Formula	Symmetry	Case	Theory	Remark	Result
a Si dangling bond (backed by two Si and one O) with added NH2 near the interface of La-doped HfO2/SiO2 on Si(001)	-	0.4 Å into the Si from interface 4, the lower (001) face of Si against SiO2	r2SCAN	one site in one model; the site was built around H, so may be tight; a lower structure may be missing; its depth differs with its charge; not checked against measurements	NH2 binding energy (positive = bound) vs. the free radical, charge state 0 before and after 4.37 eV; NH2 binding energy (positive = bound), free-radical reference, Fermi level at the top of the Si valence band 4.37 eV; E_bind (gas-phase NH2 radical reference, >0 = bound), EF at midgap of Si 4.37 eV; passivation energy relative to a free NH2 radical (positive for binding), EF at the conduction-band edge of Si 4.37 eV
(111)-oriented TiN with O on every N site of the next growth layer and H attached to one of every three such O atoms	-	Ti atom (in Cl3Ti; bonded to 3 Cl, and to 3 O of the surface) of the adsorbed product of the step O-H* + TiCl4 → O-TiCl3* + HCl, adsorbate coverage of 1.08 per nm²	PBEsol ΔSCF on r²SCAN+rVV10 geometries	not checked against measurements; an idealized termination; the product may have lower forms; less sure for a transition metal in a compound	XPS chemical shift of Ti 2p3/2 vs. Ti bonded to 4 Cl in TiCl4(g) (adsorbate-free surface work function added) -5.01 eV
amorphous indium-gallium oxide (3:1 In:Ga)	-	Ga atom (neighbours O at 1.86, 1.87, 1.97 and 2.01 Å; H at 1.69 Å; nearest metal In at 3.19 Å; 1.69 Å from the defect) at an O vacancy holding one H (charge +1; as H on metal; the missing O was bonded to 3 In and 1 Ga; nearest metals Ga at 1.8 Å, In at 2.2 Å, In at 2.3 Å, In at 2.8 Å and Ga at 3.4 Å)	LAK ΔSCF on r²SCAN geometries	not checked against measurements; a learned potential made the glass; without the cell's charged background, about 0.2 eV higher per unit of positive charge	Ga 2p BE shift vs. mean Ga BE of the defect-free film -0.05 eV
AlCl3 on RuAl(100), Al termination, precovered with 2.5 (EtCp) per nm²	-	surface cell area 1.61 nm²	rev-vdW-DF2	the search may have missed a lower arrangement of the layer	smallest bond length between Al of the adsorbate and Ru of the surface 2.46 Å; d_min(Al_ads-Al_surf) 2.72 Å; smallest bond length between Cl of the adsorbate and Al of the surface 2.41 Å; longest Al–Cl bond in the adsorbed species 2.33 Å
bilayer of GaSe-type Ga2SSe (S-Ga-Ga-Se from the bottom) on PtSe2 midway between AbC AbbA and AbC BccB stacking	-	atomic planes listed from the bottom, A/B/C for anions, layers strained to share one in-plane unit cell	optB86b-vdW	not checked against measurements	change in electrostatic potential from the bottom vacuum to the top vacuum 349.0 mV
BN	F-43m	Si atom occupying a B lattice site adjacent to a Si atom occupying a B lattice site (Si_B–Si_B), lowest-energy configuration for each charge state	HSE06	not checked against measurements	P_min (q = 0), lowest principal value of the elastic dipole tensor Pij (P > 0 for expansion) 28.3 eV; second-largest principal component of the elastic dipole tensor for charge state 0 (positive if the defect expands the lattice) 39.9 eV; P1 in the 0 charge state (elastic dipole principal values ordered P1 ≥ P2 ≥ P3, positive for dilatation of the crystal) 40.9 eV
reaction CoCl2* + H* → CoCl* + HCl* on Si-terminated CoSi2(111) precovered with 10.8 H per nm²	-	surface cell area 1.12 nm²	rev-vdW-DF2	this method puts whole depositions too far uphill	reaction energy for separately adsorbed reactants and products 0.91 eV
substitutional nitrogen (N_O) near the interface in an amorphous HfO2-on-InGa3Zn2O8 stack, both layers amorphous	-	5.5 Å deep in the a-HfO2 layer measured from interface 1, bonded to 4 Hf	r2SCAN	one site in one model; a metastable level in HSE06; includes a wider rearrangement of the stack; the same calculation in HSE06 missed its lab check	thermodynamic transition level ε(+3/+2) relative to the valence band maximum of amorphous InGa3Zn2O8 1.26 eV; thermodynamic transition level ε(+1/0) relative to the valence band maximum of amorphous InGa3Zn2O8 1.46 eV
reduced-density amorphous InGaZnO4 (ρ = 4.75 g cm⁻³)	-	Zn atom (bonded to 4 O; 3.38 Å from the defect) at two interstitial H from a split H2 (charge 0; as one H on metal and a hydroxyl; the metals nearest to either H are In at 1.7 Å, Zn at 2.4 Å, Zn at 2.4 Å, In at 2.8 Å and Zn at 3.4 Å)	r2SCAN	not checked against measurements; a learned potential made the glass; the structure isn't a minimum in HSE06; with the core hole its sign may differ	initial-state Zn 1s core-level binding energy shift relative to the Zn average in the defect-free film -0.22 eV; initial-state Zn 1s core-level binding energy shift relative to the same atom in the defect-free structure 0.14 eV
amorphous oxide with a metal composition of In:Ga:Zn = 3:2:1	-	Ga atom (neighbours O at 1.82, 1.93, 2.00 and 2.15 Å; H at 1.62 Å; nearest metal In at 2.92 Å; 1.62 Å from the defect) at an O vacancy holding one H (charge +1; as H on metal; the missing O was bonded to 2 In, 1 Ga and 1 Zn; nearest metals Ga at 1.8 Å, Zn at 2.1 Å, In at 2.2 Å, In at 2.5 Å and In at 3.4 Å)	LAK on r²SCAN geometries	such values missed their lab check; a learned potential made the glass	C_Q (e²qQ/h) of ⁷¹Ga -29.7 MHz; EFG asymmetry parameter η 0.16
the reaction Mo((CH3)3CN)2(N(CH3)2)2* → Mo((CH3)3CN)2(CH3NCH2)(N(CH3)2)* + H* on Si-terminated Mo5Si3(110)	-	-	harmonic transition-state theory on optB88-vdW//rev-vdW-DF2	the same calculation in rev-vdW-DF2 missed its lab check on barriers	log10 of the rate constant of the forward reaction in s⁻¹ at 200 °C -0.2; log10 of the rate constant of the forward reaction in s⁻¹ at 300 °C 1.7; log10 of the rate constant of the forward reaction in s⁻¹ at 400 °C 3.0; 300 °C reverse rate constant per site at unit coverages, log10(k/s⁻¹) 2.9; common logarithm of the reaction probability per molecule striking the surface from the gas at 300 °C -0.7
(Ba, Zr) co-substituted perovskite CaTiO3 (1 Ba on Ca sites and 1 Zr on Ti sites per 8 formula units)	-	single SQS, zero stress, space group P1, pseudocubic axes with a ≤ b ≤ c	LDA	not checked against measurements	lattice parameter a 3.809 Å; lattice constant b 3.842 Å; c lattice parameter 3.847 Å; formula-unit volume 56.29 Å^3